Simulation summary

ordered W0.5Mo0.5S0.5Se1.5 (P-6m2), substitutional chromium on the molybdenum site, 1 in 6 by rVV10 -> theoretical widest gap near the Fermi level 0.587 eV, theoretical gap between filled and empty levels 0.587 eV